Calculated properties

compound	symmetry	system	method	result
CaRuBN	P4/nmm, tetragonal	substitutional Ir on the Ru site, 12.5% Ir doping	DFT (r2SCAN)	cell parameter a 3.598 angstrom; lattice parameter c 8.004 angstrom; doped-site bond distance d_avg, averaged over the 8 nearest neighbours 2.431 angstrom; relative change in volume per atom 0.335 %
ordered Ga0.5Al0.5As0.75Sb0.25	Cmm2, orthorhombic	-	DFT (r2SCAN)	cell parameter a 8.196 angstrom; cell length b 8.207 angstrom; lattice parameter c 5.792 angstrom; theoretical density 4.602 g/cm³; nearest-neighbor distance averaged over all atoms 2.494 angstrom; mean nearest-neighbour (NN) distance of aluminum for a coordination number of 4 2.509 angstrom